Simulation summary

## Sn2SSe3 (P2/m)
rev-vdW-DF2 results
V/N: 25.5 Å^3/atom

## Pt2BiSe3 (R-3m), In substituting for Bi, 1 in 4
rVV10 results
ΔE_sub: -0.60 eV

## ZnTe (zinc telluride) (P42/mnm), (100) face, 14.8 Å film
vdW-DF2 results
theoretical lowest direct bandgap: 1.308 eV
experimental value: bulk ZnTe (F-43m): band gap 2.26 eV (bulk)

## Zr4Hf2Sc (R-3m)
DFT-r2SCAN results
density of states within about 0.2 eV of the Fermi energy: 0.923 states/eV per atom

## In2La4O (I4/mmm)
DFT-r2SCAN results
V/N: 30.3 Å^3/atom

## Ga6AsSb5 (C2), zinc substitutional on gallium (next to 4 Sb), 1 in 24
DFT-PBEsol results
unit cell dimension a: 6.030 angstrom
unit cell dimension b: 18.07 angstrom
c-axis length: 6.027 angstrom
average bond length at the dopant site (4 nearest neighbors): 2.587 angstrom
relative variation of the volume per atom: -0.717 %

## In2VZr3C2 (P3m1)
DFT-r2SCAN results
unit cell dimension a: 3.291 angstrom
c-axis length: 14.61 angstrom

## Ag2SiS3 (Cmc21), (100) face, 5.7 Å film
DFT-r2SCAN results
E_vac − E_VBM: 5.97 eV

## Ni2Nb5MnTa4 (C2/m)
DFT-r2SCAN results
formation enthalpy: 0.08 eV/atom

## wolframite-type ScTaO4 (P2/c), Se substituting for Sc, 1 in 4
r2SCAN+D3(BJ) results
ΔE_sub: 10.93 eV

## V2GeO6 (C2/m)
DFT-HSE06 results
maximum atom-resolved spin moment: 0.863 μB

## Ca3SiO4Br2 (P-1)
DFT-HSE06 results
average electron effective mass: 0.38 m0

## Rh8Mo (I4/mmm)
rev-vdW-DF2 results
remark: doubtful: it includes the strain energy of another functional's geometry
formation enthalpy: -0.12 eV/atom

## Zr8C4O3 (C2/m)
HSE12s+SOC results
density of states within about 0.4 eV of the Fermi energy: 0.290 states/eV per atom

## Ba2PdAg3Ga4 (P-4m2)
DFT-r2SCAN results
V/N: 23.0 Å^3/atom

## Mg2Cd3S3Se2 (Imm2)
HSE03 results
theoretical largest eigenvalue gap in the neighborhood of the Fermi level: 2.153 eV
theoretical ε(lowest unoccupied) − ε(highest occupied): 2.153 eV